Relaxed structures from a DFT study of an ordered monolayer of the sulfonic acid C4H10O3S (R-SO3H → RSO3* + H*, R = butyl, H* on a surface anion) on bare tetragonal SrTiO3(001), SrO-ended

They can include metastable forms, forms that only their symmetry keeps from distorting, and reference structures, such as a clean host or a free molecule. Many lattices were held, and may come from another functional. Learned potentials proposed many of the starting structures, and made any amorphous part.

A slab (8 C, 20 H, 48 O, 2 S, 18 Sr and 12 Ti atoms), relaxed in rev-vdW-DF2 with the first 30 atoms held:
108
Lattice="-5.5023 11.0046 0 -5.5023 -5.5023 0 0 0 36" pbc="T T F"
O -5.509 0.001 1
O -0.007 0.001 1
O -8.251 2.752 1
O -2.748 2.752 1
O -5.509 5.503 1
O -8.251 8.255 1
Sr -5.506 -2.748 1.193
Sr -8.254 0.002 1.193
Sr -2.751 0.002 1.193
Sr -5.506 2.754 1.193
Sr -8.254 5.505 1.193
Sr -5.506 8.256 1.193
O -4.192 -4.062 2.95
Ti -2.753 -2.749 2.918
Ti -5.504 0.002 2.918
Ti -0.002 0.002 2.918
O -4.192 1.441 2.95
Ti -8.255 2.753 2.918
Ti -2.753 2.753 2.918
Ti -5.504 5.505 2.918
O -4.192 6.943 2.95
O -6.817 -1.438 2.957
O -4.065 -1.311 2.951
O -6.943 1.313 2.957
O -1.441 1.313 2.957
O -6.817 4.064 2.957
O -9.568 4.192 2.951
O -4.065 4.192 2.951
O -6.943 6.816 2.957
O -6.817 9.567 2.957
O -2.745 -2.746 4.939
O -5.534 -0.013 4.928
O -8.238 2.793 4.918
O -5.546 5.494 4.904
Sr -5.456 -2.702 4.964
Sr -2.813 -0.061 4.963
Sr -8.229 0.039 4.953
O -0.06 0.074 5.005
Sr -5.577 2.744 4.951
O -2.633 2.695 4.984
Sr -8.21 5.502 4.98
Sr -5.495 8.203 4.966
Ti -2.769 2.759 6.849
O -4.26 3.941 6.819
O -3.974 6.736 6.783
Ti -5.496 -5.494 6.87
O -4.26 -1.491 6.876
O -3.974 1.238 6.892
O -6.747 1.521 6.919
O -9.813 3.997 6.915
Ti -5.483 5.502 6.929
O -6.739 7.027 6.947
O -7.034 -1.263 7.023
O -1.504 -1.204 6.99
Ti -5.526 0.037 7.002
Ti -8.302 2.759 6.989
O -7.03 4.268 6.992
O -9.51 6.737 6.976
Ti -8.237 8.263 7
O -1.249 1.495 7.242
O -5.305 5.531 8.747
Sr -5.371 -2.649 8.822
Sr -2.843 0.003 8.783
Sr -5.624 2.842 8.844
O -2.816 -2.684 8.878
O -5.447 0.01 8.884
O -8.363 2.647 8.861
Sr -8.142 5.529 8.93
Sr -2.825 5.556 8.877
Sr -5.515 8.177 8.918
O -3.116 2.845 9.032
O -10.686 5.314 9.152
H -2.543 2.814 9.833
H -0.22 0.049 9.939
O -6.567 4.249 10.838
O -6.602 6.694 10.928
O -1.656 0.479 11.033
O -6.79 -2.616 11.075
H -4.11 0.894 11.339
H -6.422 0.094 11.477
H -6.986 1.802 11.524
S -6.004 5.458 11.512
H -4.419 2.637 11.577
O -4.54 5.472 11.592
S -1.416 1.659 11.924
H -8.418 3.502 12.04
C -6.659 0.945 12.138
C -4.224 1.685 12.101
H -5.236 9.942 12.426
H -8.635 5.991 12.579
O -5.813 -4.011 12.842
H -7.514 0.657 12.768
C -2.925 1.807 12.898
C -5.428 1.307 12.974
C -8.723 3.857 13.036
H -5.091 8.253 12.976
C -6.642 5.382 13.192
C -4.742 9.282 13.156
C -8.171 5.268 13.274
H -2.843 2.765 13.436
H -5.152 0.442 13.603
H -2.83 0.986 13.628
H -5.665 2.136 13.667
H -6.136 4.523 13.662
H -6.274 6.305 13.667
H -8.256 3.164 13.762
H -5.09 9.598 14.153
H -8.474 5.606 14.281

A slab (8 C, 20 H, 48 O, 2 S, 18 Sr and 12 Ti atoms), relaxed in rev-vdW-DF2 with the first 30 atoms held:
108
Lattice="-5.5023 11.0046 0 -5.5023 -5.5023 0 0 0 36" pbc="T T F"
O -5.509 0.001 1
O -0.007 0.001 1
O -8.251 2.752 1
O -2.748 2.752 1
O -5.509 5.503 1
O -8.251 8.255 1
Sr -5.506 -2.748 1.193
Sr -8.254 0.002 1.193
Sr -2.751 0.002 1.193
Sr -5.506 2.754 1.193
Sr -8.254 5.505 1.193
Sr -5.506 8.256 1.193
O -4.192 -4.062 2.95
Ti -2.753 -2.749 2.918
Ti -5.504 0.002 2.918
Ti -0.002 0.002 2.918
O -4.192 1.441 2.95
Ti -8.255 2.753 2.918
Ti -2.753 2.753 2.918
Ti -5.504 5.505 2.918
O -4.192 6.943 2.95
O -6.817 -1.438 2.957
O -4.065 -1.311 2.951
O -6.943 1.313 2.957
O -1.441 1.313 2.957
O -6.817 4.064 2.957
O -9.568 4.192 2.951
O -4.065 4.192 2.951
O -6.943 6.816 2.957
O -6.817 9.567 2.957
O -2.753 -2.74 4.937
O -5.535 -0.017 4.932
O -8.243 2.781 4.917
O -5.53 5.491 4.901
Sr -5.456 -2.698 4.967
Sr -2.817 -0.06 4.966
Sr -8.228 0.043 4.96
O -0.061 0.075 5.005
Sr -5.575 2.741 4.956
O -2.635 2.702 4.992
Sr -8.213 5.503 4.978
Sr -5.492 8.208 4.957
O -4.259 3.942 6.845
O -3.973 6.735 6.814
O -4.254 -1.487 6.892
O -3.976 1.242 6.893
O -6.743 1.525 6.913
Ti -2.77 2.753 6.854
O -9.814 3.991 6.903
Ti -10.992 5.511 6.87
Ti -5.488 5.499 6.914
O -6.739 7.029 6.913
O -7.034 -1.265 7.041
O -1.499 -1.206 6.997
Ti -5.539 0.035 7.014
Ti -8.296 2.762 6.991
O -7.037 4.272 6.965
O -9.507 6.735 6.976
Ti -8.231 8.26 6.997
O -1.25 1.494 7.245
O -5.378 5.528 8.736
Sr -5.354 -2.662 8.82
Sr -2.856 0.004 8.778
O -2.791 -2.716 8.88
O -5.453 0.028 8.892
O -8.333 2.679 8.867
Sr -5.628 2.836 8.858
Sr -2.868 5.547 8.909
Sr -5.505 8.191 8.885
Sr -8.103 5.538 8.957
O -3.12 2.823 9.075
O -10.666 5.317 9.139
H -0.21 0.009 9.93
H -2.541 2.782 9.869
O -1.716 0.44 11.032
O -6.379 4.28 10.965
O -6.379 6.735 10.988
O -6.693 -2.681 11.084
O -4.239 5.503 11.318
H -4.219 0.353 11.422
S -5.704 5.505 11.486
H -6.379 1.703 11.712
S -1.182 1.55 11.875
H -6.576 -0.049 12.023
H -3.905 2.748 12.053
C -4.564 0.69 12.412
C -6.081 0.87 12.374
O -5.387 -4.244 12.454
H -7.97 3.576 12.655
C -3.821 1.966 12.829
H -8.067 6.09 13.005
H -4.307 -0.127 13.112
C -2.351 1.777 13.22
C -5.992 5.503 13.259
H -6.482 1.111 13.373
H -10.147 4.576 13.462
H -5.519 6.436 13.602
H -4.324 2.381 13.723
C -8.052 4.012 13.663
H -5.411 4.654 13.654
C -7.47 5.429 13.658
H -1.958 2.655 13.757
H -2.21 0.89 13.859
C -9.506 3.978 14.126
H -4.389 8.449 14.139
H -7.433 3.377 14.325
H -7.56 5.855 14.673
H -9.613 4.387 15.144

A slab (8 C, 20 H, 48 O, 2 S, 18 Sr and 12 Ti atoms), relaxed in rev-vdW-DF2 with the first 30 atoms held:
108
Lattice="-5.5023 11.0046 0 -5.5023 -5.5023 0 0 0 36" pbc="T T F"
O -5.509 0.001 1
O -0.007 0.001 1
O -8.251 2.752 1
O -2.748 2.752 1
O -5.509 5.503 1
O -8.251 8.255 1
Sr -5.506 -2.748 1.193
Sr -8.254 0.002 1.193
Sr -2.751 0.002 1.193
Sr -5.506 2.754 1.193
Sr -8.254 5.505 1.193
Sr -5.506 8.256 1.193
O -4.192 -4.062 2.95
Ti -2.753 -2.749 2.918
Ti -5.504 0.002 2.918
Ti -0.002 0.002 2.918
O -4.192 1.441 2.95
Ti -8.255 2.753 2.918
Ti -2.753 2.753 2.918
Ti -5.504 5.505 2.918
O -4.192 6.943 2.95
O -6.817 -1.438 2.957
O -4.065 -1.311 2.951
O -6.943 1.313 2.957
O -1.441 1.313 2.957
O -6.817 4.064 2.957
O -9.568 4.192 2.951
O -4.065 4.192 2.951
O -6.943 6.816 2.957
O -6.817 9.567 2.957
O -5.528 0.002 4.934
O -8.26 2.737 4.918
O -5.511 5.508 4.901
O -8.27 8.233 4.932
O -5.533 -5.398 5.002
Sr -5.458 -2.693 4.965
Sr -2.813 -0.052 4.959
Sr -8.228 0.051 4.971
Sr -5.576 2.741 4.956
O -2.631 2.692 4.994
Sr -8.227 5.522 4.965
Sr -5.497 8.208 4.958
O -4.26 3.928 6.83
O -4.263 -1.501 6.872
O -1.522 -1.192 6.911
O -3.939 1.223 6.917
O -6.731 1.532 6.94
Ti -2.747 2.763 6.858
O -9.825 3.972 6.881
O -7.059 4.28 6.875
Ti -10.987 5.511 6.874
Ti -5.491 5.482 6.91
O -3.975 6.72 6.9
O -6.733 7.029 6.928
O -7.029 -1.255 7.031
Ti -5.497 0.058 7.02
Ti -8.283 2.781 6.985
O -9.496 6.716 7.041
Ti -8.219 8.285 6.995
O -1.225 1.51 7.257
O -5.475 5.393 8.738
Sr -5.339 -2.578 8.822
Sr -2.743 0.015 8.836
O -2.758 -2.653 8.871
O -5.429 0.016 8.899
O -8.281 2.778 8.87
Sr -5.609 2.839 8.913
Sr -8.136 5.526 8.893
Sr -2.839 5.555 8.869
Sr -5.497 8.121 8.891
O -3.102 2.843 9.064
O -5.381 10.626 9.076
H -5.393 -5.349 9.9
H -2.588 2.861 9.901
O -6.501 6.621 10.942
O -4.13 5.913 11.112
O -5.087 -4.102 11.165
O -6.803 -2.389 11.158
O -1.953 0.752 11.336
O -5.961 4.24 11.314
S -5.53 5.639 11.509
S -0.936 1.767 11.664
H -4.893 8.396 11.974
H -4.959 -1.298 12.491
H -9.749 5.036 13.044
C -4.986 8.483 13.068
H -8.494 3.814 13.336
C -5.559 5.954 13.288
H -6.038 8.759 13.266
C -6.315 -3.633 13.45
H -4.168 -3.452 13.525
H -6.621 6.112 13.539
H -3.621 6.866 13.486
C -4.953 -1.432 13.584
C -9.542 4.081 13.553
C -4.669 7.128 13.708
H -2.788 -1.275 13.76
H -0.843 0.824 13.795
H -1.735 2.376 13.777
H -5.221 5.017 13.758
C -5.047 -2.921 13.929
H -3.638 0.275 13.91
H -5.852 -0.91 13.959
C -3.693 -0.793 14.167
H -9.633 4.242 14.641
H -4.748 7.222 14.807
H -5.01 -3.042 15.028
H -3.663 -0.886 15.266
